Computed values

η-TiNi3 (space group P63/mmc), (0001) surface, 18.5 Å film by PET-OMat-S (machine-learned potential) → surface energy σ 2.1 J/m²
trigonal GaAlNP (space group P3m1), (112̄0) face, 6.9 Å thick layer by LDA → surface energy σ 0.6 J/m²
orthorhombic PtPd₅Si₃ (space group Amm2), (010) face, 22.2 Å thick layer by r²SCAN → surface energy σ 1.5 J/m²
sinoite (Si₂N₂O), (110) face, 18.7 Å thick layer by PBE+D3(BJ) (remark: doubtful: it includes the strain energy of another functional's geometry) → surface energy σ 2.0 J/m²
Cd2STe (space group R3m), (11-20) surface, 8.9 Å film by LDA → surface energy σ 0.3 J/m²
cubic ZrPtGe (space group F4̄3m), (110) face, 8.7 Å thick layer by GGA-PBEsol → surface energy σ 2.1 J/m²
rhombohedral ordered CdSe₀.₂Te₀.₈ (space group R3m), (010) face, 6.8 Å thick layer by GGA-PBEsol → surface energy σ 0.3 J/m²
tetragonal BiCuSeO (space group P4/nmm), (100) face, 5.8 Å thick layer by TPSS (remark: doubtful: it includes the strain energy of another functional's geometry) → surface energy σ 0.5 J/m²
orthorhombic Zn₂Al₃ (space group Immm), (001) face, 21.2 Å thick layer by GGA-PBEsol → surface energy σ 1.1 J/m²
hexagonal LiZn₃ (space group P6₃/mmc), (0001) face, 8.7 Å thick layer by r²SCAN (remark: doubtful: it includes the strain energy of another functional's geometry) → surface energy σ 0.9 J/m²
B1 LiH, (110) face, 18.3 Å thick layer by LDA (remark: doubtful: it includes the strain energy of another functional's geometry) → surface energy σ 0.9 J/m²
orthorhombic FeNiB₂ (space group Pmn2₁), (010) face, 5.2 Å thick layer by GGA-PBE (remark: doubtful) → surface energy σ 2.3 J/m²
tetragonal LaOCl (space group P4/nmm), (100) face, 8.1 Å thick layer by GGA-PBE (remark: doubtful: it includes the strain energy of another functional's geometry) → surface energy σ 0.7 J/m²
CsCl-type CoSi (space group Pm3̄m), (110) face, 11.8 Å thick layer by PET-OMat-S (machine-learned potential) → surface energy σ 0.8 J/m²
orthorhombic BaAg₂SnS₄ (space group I222), (010) face, 10.7 Å thick layer by LDA (remark: doubtful: it includes the strain energy of another functional's geometry) → surface energy σ 0.4 J/m²
rhombohedral Ti₂CN (space group R3̄m), (112̄0) face, 4.5 Å thick layer by PET-OMAD-S (machine-learned potential) → surface energy σ 3.7 J/m²